| crystal | system | method | remark | result |
|---|---|---|---|---|
| Sc/Ta co-doped tetragonal ZrO₂ (P42/nmc) with 6.25% Sc and 6.25% Ta on the cation sites | fully relaxed Zr₂₈Sc₂Ta₂O₆₄ supercell, one special quasi-random structure | PBEsol | not checked against measurements | shortest edge of the pseudocubic cell 5.059 Å; middle edge of the pseudocubic cell 5.062 Å; longest edge of the pseudocubic cell 5.179 Å |
| (0001) graphite surface | one impact of a neutral 5 eV Ar atom, angle to normal: 45°, impact parameters: 1.47 Å and 0.92 Å (two top-layer C atoms), slab temperature: 0 K, time: at max. force on projectile | PBEsol on r2SCAN geometries | not checked against measurements; one trajectory, not a mean | potential energy (relative to the slab at rest and the projectile far away) 1.70 eV |